Calculated properties

compound; method; remark; formation energy (against CH4(g) and H2(g)) [eV]
CH3C(C)CC(CH2)CH2 adsorbed on Ru(10-15); r2SCAN+rVV10//rev-vdW-DF2; the same calculation in rev-vdW-DF2 missed its lab check; 5.80